crystal & case & theory & remark & areal density of contacts from the film's O to the electrode's Al [per nm²] & shortest length of contacts from the film's O to the electrode's Al [Å] & mean length of contacts from the film's O to the electrode's Al [Å] & areal density of contacts from the film's Zr to the electrode's Al [per nm²] & shortest length of contacts from the film's Zr to the electrode's Al [Å] & mean length of contacts from the film's Zr to the electrode's Al [Å] \\
\hline
shorted capacitor of polar (Pca21) Hf0.5Zr0.5O2 (001) on Ti-ended TiN(111) and under Al(111) & 8 cation planes thick, ordered alloy, rock-salt TiN and fcc Al strained to fit the film, abrupt single-domain model, polarization counted from cubic fluorite, polarized away from the top interface, at the interface that the polarization points away from & r2SCAN+rVV10 & not checked against measurements; the top electrode is strained by up to 6.9%; an electrode reconstructed; the film became distorted at an interface & 7.6 & 1.78 & 1.79 & 11.4 & 3.32 & 3.40 \\